First-principles data

low-density a-InGaZnO4 model with ρ = 5.53 g·cm⁻³, Zn atom (bonded to 4 O at 1.94 to 2.14 Å), sample 5, generated by quenching, no defect introduced; HSE06 on r2SCAN geometries (remark: such values missed their lab check; a learned potential made the glass); QCC C_Q for Zn-67: -20.0 MHz
amorphous oxide of In and Zn in the atomic ratio 1:2, Zn atom (bonded to 4 O at 1.92 to 2.05 Å), sample 1, generated by quenching, no defect introduced; DFT-r2SCAN (remark: such values missed their lab check; a learned potential made the glass); QCC C_Q for Zn-67: 19.6 MHz; asymmetry parameter of the nuclear quadrupole interaction: 0.45
amorphous In-Ga-Zn oxide (In:Ga:Zn = 5:1:6), Zn atom (bonded to 3 O; 3.27 Å from the defect) at an O vacancy holding one H (charge +1; as H on metal; the missing O was bonded to 1 In, 1 Ga and 1 Zn; nearest metals Ga at 1.8 Å, Zn at 2.0 Å, In at 2.5 Å, Zn at 3.3 Å and In at 3.8 Å); HSE06 on r2SCAN geometries (remark: such values missed their lab check; a learned potential made the glass); QCC C_Q for Zn-67: 50.8 MHz
amorphous oxide of In and Zn in the atomic ratio 1:5, Zn atom (bonded to 3 O; to 4 O without the defect; 3.74 Å from the defect) at an O vacancy holding one H (charge -1; as H on metal; the missing O was bonded to 1 In and 3 Zn; nearest metals Zn at 1.8 Å, Zn at 2.2 Å, In at 2.3 Å, Zn at 2.5 Å and Zn at 3.1 Å); HSE06 on r2SCAN geometries (remark: such values missed their lab check; a learned potential made the glass; it may ionize in a larger cell; metals trap two of the electrons, and in HSE06 such forms are almost never as stable as charge +1); QCC C_Q for Zn-67: 22.5 MHz
amorphous Ga-Zn oxide (Ga:Zn = 1:5), Zn atom (bonded to 5 O at 2.01 to 2.11 Å), defect-free, quenched sample 2; r2SCAN with semicore states (remark: such values missed their lab check; a learned potential made the glass); QCC C_Q for Zn-67: 15.7 MHz
amorphous indium gallium zinc oxide with an atomic ratio of In:Ga:Zn = 1:2:1, Zn atom (bonded to 4 O at 1.89 to 2.09 Å), sample 3, generated by quenching, no defect introduced; HSE06 on r2SCAN geometries (remark: such values missed their lab check; a learned potential made the glass); QCC C_Q for Zn-67: -20.3 MHz
amorphous indium gallium zinc oxide with an atomic ratio of In:Ga:Zn = 1:1:4, Zn atom (bonded to 4 O; 3.50 Å from the defect) at an O vacancy holding one H (charge -1; as H on metal; the missing O was bonded to 1 In and 2 Zn; nearest metals Zn at 1.9 Å, Zn at 1.9 Å, In at 2.5 Å, Zn at 3.0 Å and Ga at 3.1 Å); LAK on r2SCAN geometries (remark: such values missed their lab check; a learned potential made the glass; metals trap two of the electrons, and in HSE06 such forms are almost never as stable as charge +1; includes a lasting rearrangement of the glass); QCC C_Q for Zn-67: 23.9 MHz
amorphous indium gallium zinc oxide with an atomic ratio of In:Ga:Zn = 1:1:2, Zn atom (bonded to 5 O; 2.64 Å from the defect) at interstitial H (charge +1; as a hydroxyl; nearest metals Zn at 2.4 Å, Zn at 2.6 Å, Zn at 2.9 Å, In at 2.9 Å and In at 3.4 Å); LAK on r2SCAN geometries (remark: such values missed their lab check; a learned potential made the glass); QCC C_Q for Zn-67: 21.6 MHz